Relaxed structures from a DFT study of the reaction Si-O + CH3OH → Si-OCH3 + H-O of one molecule with one Si-O bond in organosilicate glass (SiCOH) with CH2 as a quarter of its bridges (modelled as Si32C16O48H32)

They can include metastable forms, forms that only their symmetry keeps from distorting, and reference structures, such as a clean host or a free molecule. Many lattices were held, and may come from another functional. Learned potentials proposed many of the starting structures, and made any amorphous part.

A cell of the film with the gas or its products, at a minimum along the reaction's path (17 C, 36 H, 49 O and 32 Si atoms), relaxed in r2SCAN+rVV10:
134
Lattice="11.8382 0.1619 0.2626 0.1612 11.999 0.07 0.2624 0.0721 12.0268" pbc="T T T"
C 9.392 9.227 0.303
O 8.245 4.139 0.398
H 0.982 0.865 0.706
O 4.884 1.449 0.686
H 9.749 10.159 0.762
O 8.435 6.688 0.906
O 2.246 9.683 0.983
H 7.433 11.404 1.053
H 4.24 4.121 1.35
H 2.1 0.093 1.616
H 7.517 2.577 1.634
Si 8.217 5.235 1.599
Si 8.503 8.175 1.587
Si 5.806 9.687 1.569
C 6.657 11.322 1.827
Si 5.734 0.987 2.012
O 6.98 8.623 1.964
H 1.184 5.244 2.183
O 3.034 11.772 2.176
C 4.261 4.302 2.434
H 10.491 4.977 2.421
O 6.797 5.174 2.361
C 6.863 2.349 2.476
H 2.914 6.89 2.467
Si 2.867 9.394 2.472
O 4.498 9.512 2.517
H 0.445 3.681 2.58
H 4.274 5.396 2.555
O 2.457 2.107 2.688
H 1.307 7.58 2.673
H 7.211 11.139 2.765
C 1.121 4.46 2.945
C 9.508 5.033 2.907
H 10.53 8.36 2.908
C 2.362 7.696 2.962
Si 5.983 3.909 3.063
H 0.497 11.236 3.109
Si 2.754 3.621 3.222
C 9.497 8.09 3.176
Si 3.171 0.793 3.346
H 7.499 2.005 3.301
O 4.787 0.896 3.362
H 9.379 4.088 3.455
H 12.004 9.701 3.818
O 2.152 10.152 3.759
C 0.768 10.424 3.804
H 9.152 8.878 3.861
Si 9.674 6.473 4.102
Si 0.61 5.196 4.542
O 11.204 6.397 4.691
O 3.086 3.437 4.82
Si 2.469 7.469 4.793
H 0.506 10.727 4.822
C 6.152 4.075 4.923
H 7.149 4.535 5.039
C 2.635 0.648 5.091
H 7.027 0.766 5.053
O 1.915 5.979 5.086
H 1.545 0.561 5.157
H 5.437 4.848 5.25
O 4.027 7.546 5.243
O 8.681 6.384 5.406
H 3.231 11.767 5.644
H 8.32 1.815 5.659
O 0.288 4.051 5.657
O 1.586 8.427 5.767
C 7.353 1.359 5.919
Si 3.138 2.225 5.914
H 8.988 10.675 5.864
O 6.465 7.535 6.123
Si 6.143 2.735 6.22
O 4.643 2.143 6.499
Si 4.952 7.947 6.49
Si 7.873 6.974 6.681
O 4.842 9.527 6.788
C 9.139 10.96 6.918
H 10.04 11.599 6.914
O 2.075 2.642 7.076
Si 0.968 3.822 7.111
Si 0.886 8.78 7.167
O 11.124 8.973 7.231
Si 7.611 0.152 7.299
O 8.658 8.183 7.401
O 6.644 3.39 7.633
O 1.362 10.281 7.587
O 6.338 11.438 7.635
O 1.693 5.159 7.674
O 7.587 5.838 7.799
O 4.46 7.199 7.833
Si 9.658 9.403 7.778
Si 5.085 10.535 8.034
O 3.718 11.371 8.247
O 1.26 7.685 8.312
O 11.606 3.614 8.39
Si 6.819 4.651 8.6
O 8.036 0.889 8.701
Si 2.2 11.035 8.761
Si 1.549 6.196 8.914
O 1.4 0.488 9.075
O 5.348 5.111 9.113
Si 4.511 6.478 9.275
H 3.793 2.177 9.382
O 9.767 9.579 9.402
O 5.385 9.756 9.412
O 2.975 6.214 9.72
O 7.661 4.249 9.909
Si 11.585 3.935 9.987
H 11.12 6.313 10.092
H 2.817 9.069 10.113
Si 7.591 0.7 10.242
C 2.158 9.936 10.241
C 12.031 5.725 10.282
H 1.137 9.539 10.328
O 5.985 0.644 10.378
Si 1.71 1.432 10.395
C 3.472 2.04 10.425
O 0.783 2.765 10.446
O 5.25 7.381 10.399
O 10.118 3.577 10.514
O 7.557 8.746 10.46
Si 5.947 8.828 10.602
Si 8.826 9.734 10.727
H 3.483 3.036 10.886
O 8.35 11.291 10.863
Si 8.595 3.502 10.983
O 8.165 1.937 11.126
H 0.45 5.719 11.075
Si 4.655 0.918 11.278
O 4.073 11.489 11.575
C 1.263 0.308 11.83
Si 2.589 10.83 11.78
H 12.225 12.14 12.004
H 10.557 8.707 12.111
O 5.616 9.39 12.071

A cell of the film after the reaction (17 C, 36 H, 49 O and 32 Si atoms), relaxed in r2SCAN+rVV10:
134
Lattice="11.8382 0.1619 0.2626 0.1612 11.999 0.07 0.2624 0.0721 12.0268" pbc="T T T"
H 0.3 0.467 0.087
O 7.896 3.994 0.296
O 4.883 1.707 0.384
H 10.002 9.871 0.46
O 8.219 6.561 0.745
H 1.704 1.292 0.802
H 6.989 11.581 0.753
O 2.814 10.25 1.181
H 3.95 3.876 1.299
Si 8.61 8.054 1.302
Si 5.881 9.598 1.412
Si 7.927 5.127 1.476
C 6.336 11.386 1.618
H 7.115 2.395 1.699
O 7.248 8.806 1.742
Si 5.258 0.999 1.816
O 6.501 5.08 2.236
H 10.198 4.815 2.295
H 1.142 5.438 2.277
H 0.84 11.999 2.326
C 3.936 4.148 2.363
H 3.847 5.248 2.384
H 2.146 7.49 2.439
O 4.742 9.018 2.416
C 6.423 2.23 2.534
H 0.195 3.96 2.53
H 7.055 11.345 2.455
H 10.685 7.851 2.566
Si 3.239 9.613 2.599
O 3.918 0.819 2.711
C 9.222 4.919 2.79
O 1.822 2.059 2.905
C 9.623 7.903 2.854
Si 5.666 3.869 3.019
C 0.947 4.616 2.976
O 1.415 11.588 2.981
C 2.059 8.334 3.136
H 1.042 8.738 3.054
Si 2.433 3.534 3.24
H 7.019 1.837 3.359
H 9.062 3.993 3.36
H 9.521 8.826 3.442
Si 2.451 0.601 3.457
Si 9.441 6.391 3.933
O 3.484 10.7 3.86
H 5.485 11.294 3.894
C 4.76 10.785 4.525
Si 0.406 5.318 4.573
O 2.901 3.502 4.822
O 10.845 6.279 4.752
H 5.132 9.792 4.753
H 6.794 0.737 4.916
C 5.937 4.075 4.873
H 6.933 4.545 4.922
Si 2.301 7.749 4.86
O 1.572 6.33 5.054
O 8.299 6.469 5.108
O 3.893 7.587 5.194
C 2.266 0.787 5.291
H 5.236 4.833 5.256
H 1.172 0.877 5.384
H 4.613 11.366 5.432
H 8.129 1.732 5.492
H 8.519 10.32 5.593
O 0.233 4.17 5.718
C 7.161 1.298 5.786
O 1.696 8.808 5.923
H 2.703 11.905 5.943
Si 2.953 2.336 5.964
Si 5.995 2.709 6.151
O 6.349 7.798 6.161
H 9.746 11.38 6.261
O 4.492 2.136 6.443
Si 7.713 6.996 6.524
Si 4.778 7.891 6.509
C 8.883 10.753 6.538
O 11.126 9.04 7.133
O 4.436 9.365 7.062
Si 7.622 11.996 7.145
O 2.045 2.89 7.206
Si 0.886 4.017 7.186
O 8.736 8.002 7.26
Si 0.845 9 7.275
O 6.153 11.329 7.421
Si 9.586 9.355 7.545
O 6.557 3.315 7.565
O 7.369 5.805 7.567
O 1.554 5.415 7.656
O 4.402 6.832 7.655
O 1.146 10.488 7.839
Si 4.911 10.539 8.065
O 3.601 11.45 8.327
O 8.085 0.63 8.45
O 1.275 7.905 8.406
O 11.544 3.826 8.503
Si 6.786 4.601 8.493
Si 2.094 11.208 8.945
H 3.756 2.291 9.037
Si 1.515 6.385 8.951
O 9.657 9.679 9.141
O 1.348 0.688 9.219
O 5.363 4.999 9.19
Si 4.493 6.361 9.196
O 5.386 9.894 9.447
O 7.823 4.248 9.675
O 2.961 6.235 9.714
Si 7.696 0.668 10.016
O 6.102 0.858 10.102
C 3.576 2.267 10.117
Si 11.601 4.161 10.101
H 11.09 6.518 10.121
O 5.266 7.394 10.158
C 12.011 5.961 10.345
O 7.556 8.712 10.291
H 2.724 9.272 10.342
Si 1.826 1.723 10.415
O 0.882 3.044 10.504
H 3.713 3.289 10.49
Si 5.956 8.81 10.472
Si 8.817 9.716 10.528
C 2.123 10.179 10.49
H 1.093 9.852 10.691
O 8.399 1.902 10.796
O 10.183 3.814 10.761
O 8.314 11.259 10.781
Si 8.613 3.512 10.875
Si 4.763 1.159 10.96
H 0.422 5.991 11.134
O 4.269 11.706 11.339
H 10.581 8.451 11.618
Si 2.814 11.192 11.866
C 1.638 0.739 11.989
C 9.77 9.095 11.992
O 5.62 9.271 11.961

A cell of the film after the gas was taken out (16 C, 32 H, 48 O and 32 Si atoms), relaxed in r2SCAN+rVV10:
128
Lattice="11.8382 0.1619 0.2626 0.1612 11.999 0.07 0.2624 0.0721 12.0268" pbc="T T T"
O 8.151 4.05 0.415
H 9.917 10.014 0.685
H 1.461 0.931 0.829
O 4.869 1.421 0.761
O 8.421 6.596 0.875
O 2.459 9.815 0.926
H 7.501 11.513 0.991
H 4.187 3.851 1.327
Si 8.601 8.097 1.504
Si 5.966 9.678 1.488
Si 8.13 5.166 1.597
H 7.358 2.469 1.675
C 6.761 11.324 1.778
O 7.108 8.605 1.906
Si 5.676 0.879 2.084
H 1.171 4.853 2.085
O 6.683 5.11 2.32
C 4.152 4.054 2.404
H 10.383 4.811 2.397
H 2.513 7.363 2.428
O 4.658 9.491 2.427
Si 3.041 9.663 2.426
H 3.986 5.14 2.504
C 6.761 2.272 2.573
H 7.35 11.138 2.693
O 2.4 1.697 2.837
H 0.32 3.452 2.754
C 9.419 4.95 2.907
H 10.624 8.294 2.867
C 1.102 4.193 2.959
H 1.156 8.315 3.02
Si 5.891 3.854 3.073
C 9.582 8.026 3.094
C 2.243 8.178 3.116
Si 2.698 3.275 3.223
O 2.637 11.03 3.198
O 4.669 0.537 3.338
H 7.459 1.975 3.361
H 9.248 4.038 3.496
Si 3.072 0.438 3.65
H 9.207 8.818 3.756
Si 9.704 6.417 4.039
Si 0.686 5.163 4.467
O 11.253 6.317 4.558
O 3.073 3.291 4.82
Si 2.532 7.578 4.817
C 6.093 4.092 4.924
O 1.968 6.065 4.875
H 6.955 0.751 5.043
H 7.065 4.61 4.995
O 4.111 7.528 5.207
H 5.344 4.826 5.265
C 2.685 0.59 5.432
O 8.739 6.384 5.368
H 1.602 0.442 5.533
H 8.304 1.774 5.556
O 0.381 4.133 5.692
H 8.94 10.609 5.788
C 7.342 1.349 5.879
O 1.775 8.534 5.879
H 3.324 11.775 6.05
Si 3.169 2.239 6.062
O 6.569 7.636 6.087
Si 6.185 2.762 6.23
Si 5.033 7.958 6.454
O 4.692 2.213 6.607
Si 7.954 7.005 6.643
H 10.043 11.594 6.719
O 4.823 9.529 6.773
C 9.158 10.943 6.815
O 2.166 2.829 7.203
Si 1.032 3.982 7.162
Si 0.977 8.915 7.22
O 11.234 9.035 7.176
Si 7.805 12.131 7.314
O 8.796 8.173 7.36
O 6.796 3.408 7.6
O 1.708 5.383 7.629
O 1.374 10.441 7.622
O 6.375 11.417 7.598
Si 9.752 9.431 7.709
O 7.628 5.888 7.767
O 4.598 7.158 7.784
Si 5.114 10.535 8.014
O 3.782 11.409 8.274
O 1.353 7.862 8.403
O 11.677 3.797 8.462
O 8.107 0.843 8.643
Si 6.931 4.666 8.577
Si 2.249 11.159 8.797
Si 1.641 6.347 8.936
O 1.522 0.635 9.128
O 5.448 5.078 9.108
Si 4.634 6.466 9.241
O 9.88 9.631 9.328
H 3.948 2.258 9.371
O 5.427 9.736 9.372
O 3.091 6.269 9.693
O 7.818 4.264 9.858
Si 11.709 4.093 10.067
C 0.323 5.718 10.079
H 2.821 9.181 10.136
Si 7.739 0.704 10.209
H 11.242 6.458 10.162
O 7.665 8.765 10.327
C 2.185 10.063 10.261
O 6.144 0.735 10.438
Si 1.859 1.583 10.448
C 3.638 2.148 10.419
O 5.4 7.36 10.353
H 1.153 9.704 10.378
O 0.939 2.925 10.475
Si 6.063 8.822 10.53
O 10.263 3.769 10.672
Si 8.936 9.731 10.653
O 8.471 11.287 10.84
H 3.696 3.149 10.866
O 8.413 1.933 11.02
Si 8.711 3.529 10.978
H 0.606 5.889 11.125
Si 4.775 0.988 11.279
O 4.207 11.548 11.524
Si 2.69 10.979 11.756
H 0.409 0.26 11.917
C 1.482 0.494 11.914
H 10.626 8.567 11.961
O 5.772 9.403 11.995
C 9.759 9.193 12.227

A cell of the film with the gas or its products, at a minimum along the reaction's path (17 C, 36 H, 49 O and 32 Si atoms), relaxed in r2SCAN+rVV10:
134
Lattice="11.7516 0.0653 0.281 0.067 12.158 -0.0849 0.2799 -0.0834 11.991" pbc="T T T"
H 5.07 3.281 0.122
O 7.163 5.976 0.154
H 4.72 7.97 0.157
C 4.453 11.579 0.167
H 5.062 0.283 0.326
Si 2.72 6.559 0.537
O 1.91 0.593 0.664
C 4.494 7.048 0.71
Si 8.068 7.182 0.762
C 5.17 4.041 0.91
O 7.158 10.377 0.911
Si 1.613 2.127 1.078
O 1.647 7.627 1.168
O 11.81 10.92 1.433
H 6.023 3.739 1.533
O 2.603 5.198 1.454
O 9.359 6.604 1.556
Si 10.205 11.114 1.591
O 0.202 2.172 1.83
H 4.674 7.25 1.77
O 7.096 7.936 1.848
H 9.285 1.265 1.861
Si 4.131 10.949 1.88
O 2.828 2.664 2.008
Si 3.649 4.069 1.975
O 2.598 10.461 2.008
Si 6.652 9.462 2.156
O 5.062 9.655 2.27
Si 1.055 10.687 2.45
O 9.679 9.822 2.463
C 9.735 0.545 2.557
Si 1.066 7.747 2.684
O 4.474 12.086 2.987
Si 9.961 6.469 3.069
O 11.543 6.827 3.105
O 0.608 9.248 3.084
H 8.982 0.335 3.329
Si 11.248 1.354 3.317
O 4.108 4.38 3.509
O 9.771 4.913 3.526
O 7.357 9.843 3.571
C 0.75 12.12 3.569
O 2.282 7.377 3.69
Si 8.922 9.398 3.839
H 1.629 0.454 3.914
C 9.044 7.594 4.221
H 8.017 7.209 4.299
H 0.356 11.749 4.526
Si 4.535 0.42 4.602
O 4.11 1.988 4.626
H 0.356 2.771 4.592
C 11.052 2.545 4.731
H 4.885 6.646 4.696
Si 4.643 3.494 4.753
O 6.272 3.5 4.801
H 6.98 0.682 4.869
Si 10.07 4.094 4.906
O 9.46 10.291 5.087
Si 2.555 7.042 5.246
H 9.516 7.459 5.204
H 6.474 11.26 5.303
C 6.176 0.175 5.418
O 1.712 5.685 5.542
O 3.488 11.816 5.455
H 10.8 1.958 5.625
C 4.346 6.893 5.622
O 8.694 3.716 5.669
O 10.856 5.171 5.865
H 4.728 7.867 5.954
Si 7.158 3.743 6.179
O 4.168 4.147 6.154
O 1.971 8.201 6.259
H 7.098 6.209 6.401
Si 0.456 5.243 6.465
O 11.154 8.859 6.543
Si 10.089 10.085 6.566
Si 4.772 5.533 6.814
C 6.632 5.367 6.932
O 10.88 11.464 6.932
Si 3.109 0.216 7.041
O 2.005 1.398 6.956
O 0.837 3.777 7.015
Si 6.107 0.772 7.191
Si 0.626 8.236 7.189
H 7.947 9.221 7.414
C 6.884 2.431 7.477
O 4.518 0.779 7.628
Si 0.938 2.352 7.707
H 3.47 8.735 7.744
C 0.24 6.527 7.777
O 2.599 11.163 7.849
H 7.875 2.234 7.914
C 8.801 9.751 7.856
O 11.216 1.724 7.974
H 6.97 5.41 7.976
H 5.815 8.524 8.121
O 6.915 11.869 8.121
O 4.028 5.674 8.249
H 6.298 2.891 8.288
Si 10.832 0.209 8.374
O 0.881 9.249 8.432
H 10.991 6.544 8.505
H 0.963 6.305 8.574
O 3.787 8.553 8.643
H 9.261 9.049 8.567
H 5.176 10.123 8.626
C 5.111 9.041 8.793
Si 8.206 11.215 8.83
O 9.35 0.156 9.02
Si 1.516 10.659 8.962
O 1.363 2.561 9.237
O 12.024 11.792 9.3
Si 3.958 5.235 9.805
H 5.42 8.828 9.822
O 3.695 3.624 9.881
H 2.537 7.142 10.246
Si 2.574 2.541 10.286
O 7.826 10.763 10.348
O 3.256 1.07 10.364
O 5.435 5.474 10.463
H 8.293 7.955 10.5
H 1.67 5.644 10.638
H 2.952 9.683 10.601
C 2.259 10.532 10.626
C 2.636 6.158 10.731
H 9.906 8.157 11.182
H 1.46 10.271 11.333
C 8.836 8.279 11.399
Si 3.14 11.99 11.359
H 5.262 10.747 11.559
O 1.896 2.928 11.708
Si 8.492 10.089 11.671
Si 5.837 5.58 12.058
O 9.841 10.9 12.089

A cell of the film with the gas or its products, at a minimum along the reaction's path (17 C, 36 H, 49 O and 32 Si atoms), relaxed in r2SCAN+rVV10:
134
Lattice="11.7516 0.0653 0.281 0.067 12.158 -0.0849 0.2799 -0.0834 11.991" pbc="T T T"
H 5.024 3.29 0.111
Si 5.542 5.675 0.092
O 7.146 5.981 0.163
H 4.712 7.968 0.197
C 4.484 11.576 0.155
H 5.114 0.264 0.299
Si 2.709 6.56 0.549
O 1.925 0.597 0.618
C 4.477 7.046 0.744
Si 8.054 7.2 0.751
C 5.143 4.041 0.905
O 7.175 10.401 0.928
Si 1.624 2.126 1.048
O 1.623 7.632 1.146
O 11.827 10.91 1.423
H 6.001 3.719 1.512
O 2.577 5.192 1.452
O 9.348 6.62 1.542
Si 10.22 11.1 1.583
H 9.286 1.247 1.833
O 0.204 2.166 1.785
H 4.648 7.229 1.81
O 7.088 7.949 1.845
Si 4.15 10.971 1.875
O 2.818 2.658 2.009
Si 3.629 4.071 1.983
O 2.615 10.488 2.002
Si 6.658 9.478 2.158
O 5.069 9.676 2.281
Si 1.071 10.695 2.443
C 9.745 0.538 2.535
O 9.697 9.819 2.474
Si 1.06 7.752 2.67
O 4.496 12.122 2.97
Si 9.948 6.48 3.056
O 11.528 6.846 3.096
O 0.635 9.257 3.089
H 8.994 0.329 3.311
Si 11.252 1.36 3.285
O 4.085 4.389 3.517
O 9.768 4.921 3.508
O 2.287 7.344 3.646
O 7.365 9.85 3.575
C 0.755 12.134 3.551
Si 8.927 9.4 3.843
H 1.633 0.469 3.903
C 9.036 7.594 4.22
H 8.007 7.215 4.298
H 0.353 11.766 4.507
Si 4.556 0.441 4.592
O 4.123 2.009 4.642
H 0.351 2.778 4.571
C 11.048 2.552 4.7
H 4.894 6.67 4.677
Si 4.637 3.521 4.768
O 6.265 3.547 4.801
H 7 0.71 4.871
Si 10.07 4.103 4.887
O 9.461 10.285 5.097
Si 2.55 7.033 5.21
H 9.511 7.451 5.2
H 6.497 11.284 5.298
C 6.195 0.198 5.414
O 3.509 11.823 5.432
O 1.728 5.664 5.519
H 10.795 1.956 5.589
C 4.342 6.915 5.596
O 8.693 3.737 5.659
O 10.866 5.17 5.847
H 4.687 7.903 5.924
Si 7.16 3.774 6.175
O 4.175 4.18 6.178
O 1.933 8.193 6.186
Si 0.468 5.238 6.444
H 7.113 6.245 6.41
O 11.129 8.855 6.589
Si 10.072 10.085 6.584
Si 4.781 5.582 6.806
O 2.005 1.397 6.916
C 6.641 5.403 6.934
O 10.877 11.461 6.932
Si 3.12 0.224 7.013
O 0.841 3.775 7.008
Si 6.11 0.796 7.187
Si 0.643 8.23 7.172
H 7.906 9.267 7.418
C 6.881 2.461 7.471
O 4.516 0.808 7.607
Si 0.949 2.344 7.687
C 0.261 6.519 7.763
H 5.717 8.775 7.803
O 2.613 11.18 7.832
H 7.871 2.265 7.913
C 8.771 9.773 7.865
O 11.228 1.719 7.971
H 6.982 5.435 7.977
O 6.904 11.902 8.134
H 6.291 2.918 8.281
O 4.055 5.795 8.26
Si 10.832 0.207 8.371
O 0.956 9.224 8.423
H 11.013 6.535 8.493
H 4.1 8.606 8.529
H 0.983 6.283 8.556
H 9.207 9.054 8.574
C 5.121 8.973 8.705
Si 8.194 11.241 8.842
H 5.091 10.053 8.865
Si 1.533 10.664 8.935
O 9.35 0.176 9.013
O 1.394 2.535 9.216
O 12.024 11.769 9.292
O 3.703 3.652 9.821
Si 3.948 5.261 9.794
H 5.687 7.419 9.785
O 5.712 8.387 9.864
O 3.318 1.086 10.347
Si 2.61 2.544 10.257
H 2.491 7.157 10.275
O 7.834 10.821 10.368
O 5.423 5.517 10.469
H 8.206 7.995 10.505
H 3.075 9.722 10.521
H 1.665 5.642 10.648
C 2.329 10.527 10.579
C 2.627 6.165 10.734
H 9.861 8.151 11.125
H 1.574 10.2 11.308
Si 3.185 11.999 11.334
C 8.802 8.289 11.38
H 5.273 10.715 11.564
O 1.944 2.939 11.683
Si 8.484 10.1 11.669
O 9.859 10.875 12.083

A cell of the film after the reaction (17 C, 36 H, 49 O and 32 Si atoms), relaxed in r2SCAN+rVV10:
134
Lattice="11.7516 0.0653 0.281 0.067 12.158 -0.0849 0.2799 -0.0834 11.991" pbc="T T T"
H 5.259 3.338 0.106
H 4.798 8.02 0.083
O 9.712 11.021 0.192
C 4.565 11.585 0.243
H 5.186 0.278 0.408
Si 2.815 6.559 0.465
C 4.571 7.108 0.654
O 2.024 0.605 0.793
Si 8.176 7.213 0.807
C 5.337 4.099 0.894
O 7.322 10.413 0.997
O 1.668 7.578 1.053
Si 1.729 2.148 1.166
O 0.191 10.805 1.228
O 2.754 5.184 1.361
H 6.201 3.831 1.516
O 9.39 6.516 1.62
H 4.741 7.332 1.713
Si 10.344 11.106 1.689
Si 3.811 4.095 1.941
O 7.223 7.963 1.911
Si 4.244 10.921 1.948
H 9.432 1.253 1.983
O 0.359 2.184 1.989
O 3.005 2.686 1.998
O 2.727 10.368 2.018
Si 6.83 9.497 2.251
O 5.239 9.69 2.371
Si 1.198 10.604 2.5
Si 1.159 7.605 2.595
O 9.849 9.8 2.558
C 9.889 0.528 2.669
O 11.6 6.753 3.046
Si 10.024 6.397 3.118
O 0.799 9.121 3.114
O 4.454 12.052 3.084
H 9.142 0.314 3.446
Si 11.403 1.321 3.438
O 4.253 4.372 3.486
O 2.386 7.03 3.478
O 9.845 4.855 3.623
C 0.892 12.035 3.644
O 7.56 9.85 3.671
H 1.78 0.353 3.982
Si 9.121 9.374 3.951
C 9.186 7.559 4.299
H 8.149 7.215 4.415
O 4.109 1.966 4.643
H 4.901 6.553 4.644
H 0.509 11.675 4.61
Si 4.502 0.393 4.696
H 0.47 2.763 4.738
Si 4.7 3.449 4.739
O 6.325 3.378 4.833
H 1.69 9.172 4.805
C 11.177 2.511 4.855
H 6.953 0.563 4.961
Si 10.142 4.041 5.012
Si 2.638 7.191 5.088
O 9.764 10.203 5.202
H 9.686 7.396 5.265
O 2.378 8.784 5.366
H 6.376 11.168 5.403
C 6.129 0.093 5.514
C 4.388 6.853 5.572
O 3.43 11.848 5.568
H 10.917 1.924 5.745
O 8.752 3.596 5.728
O 1.551 6.147 5.719
H 4.84 7.809 5.86
O 10.863 5.15 5.985
O 4.177 4.127 6.109
Si 7.202 3.64 6.212
H 7.161 6.099 6.298
Si 0.413 5.434 6.614
Si 10.397 10.114 6.706
Si 4.815 5.496 6.759
O 11.581 8.98 6.755
C 6.677 5.301 6.878
O 2.087 1.566 7.008
Si 3.058 0.269 7.147
O 0.99 3.998 7.124
O 11.059 11.576 7.05
H 3.682 9.282 7.204
Si 6.095 0.682 7.287
C 6.867 2.36 7.54
H 8.249 9.194 7.503
Si 0.698 8.264 7.742
O 4.511 0.682 7.76
Si 1.027 2.531 7.759
O 2.286 7.849 7.755
H 7.008 5.408 7.92
O 11.293 1.905 8.011
H 7.832 2.184 8.039
C 3.458 8.606 8.031
C 9.055 9.786 7.957
O 2.37 11.31 7.956
O 4.141 5.604 8.231
H 4.275 7.9 8.181
O 6.946 11.761 8.175
H 6.241 2.859 8.298
H 10.582 6.712 8.329
C 11.677 6.661 8.285
Si 10.868 0.402 8.439
H 9.5 9.148 8.734
H 3.35 9.188 8.946
O 0.601 9.455 8.861
Si 8.318 11.248 8.861
O 9.333 0.327 8.952
H 0.278 6.172 8.952
Si 1.37 10.867 9.178
O 1.451 2.659 9.301
O 11.944 12.062 9.527
Si 4.064 5.212 9.791
O 3.806 3.614 9.979
H 2.574 7.11 10.168
Si 2.64 2.571 10.369
O 5.537 5.503 10.437
O 8.017 10.816 10.408
O 3.321 1.101 10.462
H 1.783 5.595 10.594
H 8.556 7.987 10.557
C 2.731 6.145 10.67
H 2.897 9.753 10.677
C 2.269 10.647 10.754
H 10.11 8.229 11.348
C 9.024 8.326 11.491
H 1.507 10.396 11.501
Si 3.242 12.033 11.47
H 5.357 10.756 11.615
Si 8.648 10.132 11.742
O 1.926 2.922 11.782
Si 5.941 5.643 12.027
O 7.533 5.993 12.099

A cell of the film after the gas was taken out (16 C, 32 H, 48 O and 32 Si atoms), relaxed in r2SCAN+rVV10:
128
Lattice="11.7516 0.0653 0.281 0.067 12.158 -0.0849 0.2799 -0.0834 11.991" pbc="T T T"
H 5.07 3.266 0.167
O 7.157 5.962 0.17
H 4.723 7.956 0.158
C 4.479 11.609 0.177
H 5.075 0.323 0.345
Si 2.719 6.552 0.549
O 1.909 0.595 0.626
C 4.491 7.04 0.719
Si 8.061 7.176 0.765
C 5.166 4.034 0.947
O 7.178 10.379 0.92
Si 1.622 2.127 1.059
O 1.642 7.626 1.16
O 11.831 10.894 1.422
O 2.596 5.19 1.458
H 6.018 3.738 1.575
O 9.356 6.604 1.554
Si 10.224 11.091 1.578
H 9.296 1.24 1.823
O 0.204 2.17 1.802
H 4.672 7.251 1.778
O 7.092 7.936 1.849
Si 4.148 10.971 1.887
O 2.822 2.654 2.014
Si 3.637 4.065 2
O 2.616 10.479 2.004
Si 6.662 9.467 2.16
O 5.073 9.673 2.273
Si 1.07 10.683 2.446
C 9.748 0.529 2.528
O 9.696 9.807 2.461
Si 1.071 7.739 2.682
O 4.489 12.112 2.992
Si 9.96 6.466 3.067
O 11.54 6.831 3.1
O 0.64 9.244 3.094
H 8.991 0.322 3.297
Si 11.251 1.352 3.292
O 4.073 4.385 3.539
O 9.774 4.908 3.519
O 7.371 9.843 3.573
C 0.752 12.122 3.553
O 2.291 7.33 3.665
Si 8.934 9.391 3.837
H 1.629 0.456 3.908
C 9.045 7.587 4.223
H 8.017 7.207 4.301
H 0.348 11.753 4.508
Si 4.542 0.437 4.612
H 0.343 2.753 4.594
O 4.111 2.004 4.657
C 11.04 2.534 4.714
H 4.904 6.728 4.715
Si 4.628 3.516 4.787
O 6.257 3.531 4.814
H 6.987 0.696 4.893
Si 10.068 4.09 4.9
O 9.476 10.282 5.082
Si 2.545 7.029 5.234
H 9.519 7.451 5.204
H 6.476 11.272 5.319
C 6.18 0.187 5.435
O 3.49 11.822 5.447
O 1.726 5.656 5.546
H 10.777 1.934 5.597
C 4.336 6.929 5.635
O 8.688 3.725 5.664
O 10.863 5.16 5.857
H 4.658 7.91 6.007
Si 7.155 3.761 6.186
O 4.171 4.178 6.194
O 1.907 8.191 6.193
H 7.114 6.23 6.418
Si 0.461 5.229 6.463
O 11.104 8.841 6.612
Si 10.055 10.076 6.581
Si 4.781 5.579 6.823
O 1.976 1.385 6.937
C 6.64 5.389 6.942
O 10.857 11.447 6.946
Si 3.101 0.222 7.029
O 0.82 3.763 7.03
Si 6.09 0.79 7.206
Si 0.625 8.222 7.189
H 7.853 9.287 7.363
C 6.883 2.446 7.483
O 4.495 0.82 7.615
Si 0.919 2.332 7.708
C 0.249 6.51 7.781
C 8.724 9.762 7.833
O 2.603 11.171 7.845
H 7.878 2.237 7.906
O 11.196 1.705 7.986
H 6.975 5.426 7.987
O 6.871 11.892 8.16
H 6.313 2.908 8.304
O 4.054 5.793 8.271
Si 10.813 0.19 8.387
O 0.94 9.218 8.438
H 11.002 6.521 8.512
H 9.139 9.018 8.528
H 0.974 6.275 8.573
Si 8.168 11.219 8.839
Si 1.522 10.657 8.946
O 9.33 0.144 9.03
O 1.352 2.515 9.241
O 12.01 11.76 9.304
O 3.668 3.645 9.799
Si 3.958 5.25 9.8
Si 2.586 2.543 10.261
H 2.482 7.14 10.275
O 3.296 1.085 10.352
O 7.818 10.757 10.359
O 5.427 5.443 10.487
H 8.259 7.945 10.503
H 3.112 9.74 10.476
C 2.342 10.52 10.581
H 1.677 5.618 10.658
C 2.632 6.154 10.741
H 9.885 8.132 11.16
H 1.62 10.147 11.32
Si 3.175 12.003 11.342
C 8.82 8.264 11.393
H 5.308 10.787 11.575
O 1.938 2.942 11.695
Si 8.496 10.077 11.67
Si 5.832 5.565 12.08
O 9.861 10.867 12.076
